Calculated properties

dielectric-dependent PBE0 run on a-Al₀.₈Ta₀.₂O₁.₄₆N₀.₁₆/GaN (remark: a learned potential made the glass) finished: calculated energy gap of the insulator = 6.268 eV
dielectric-dependent PBE0 run on a-BaO/Si (remark: a learned potential made the glass; this method failed its lab check) finished: calculated energy gap of the insulator = 3.696 eV
dielectric-dependent PBE0 run on amorphous Sc0.8Si0.2O1.16N0.29 on GaN (remark: a learned potential made the glass) finished: calculated energy gap of the insulator = 4.849 eV
dielectric-dependent PBE0 run on a-Al₀.₉Si₀.₁N₁.₀₃/GaN (remark: a learned potential made the glass) finished: calculated energy gap of the insulator = 3.736 eV
dielectric-dependent PBE0 run on a-LaO₁.₀₉N₀.₂₇/4H-SiC (remark: a learned potential made the glass) finished: calculated energy gap of the insulator = 3.207 eV
dielectric-dependent PBE0 run on amorphous Zr0.6Sn0.4O2 on 3C-SiC (remark: a learned potential made the glass; this method failed its lab check) finished: calculated energy gap of the insulator = 4.632 eV
dielectric-dependent PBE0 run on a-ZrO₂/Si (remark: a learned potential made the glass; this method failed its lab check) finished: calculated energy gap of the insulator = 5.448 eV
dielectric-dependent PBE0 run on a-Nb₀.₉Er₀.₁O₁.₇₅N₀.₄₄/4H-SiC (remark: a learned potential made the glass; 4f levels left out) finished: calculated energy gap of the insulator = 3.813 eV
dielectric-dependent PBE0 run on a-SiO₂/SiGe₃ (remark: a learned potential made the glass; this method failed its lab check) finished: calculated energy gap of the insulator = 9.830 eV
dielectric-dependent PBE0 run on a-Zr₀.₆Ti₀.₄O₂/4H-SiC (remark: a learned potential made the glass) finished: calculated energy gap of the insulator = 4.992 eV
dielectric-dependent PBE0 run on a-Sc₀.₈Ti₀.₂O₁.₆/InP (remark: a learned potential made the glass; this method failed its lab check) finished: calculated energy gap of the insulator = 5.537 eV
dielectric-dependent PBE0 run on a-ScTaO₄/SiGe (remark: a learned potential made the glass; this method failed its lab check) finished: calculated energy gap of the insulator = 5.741 eV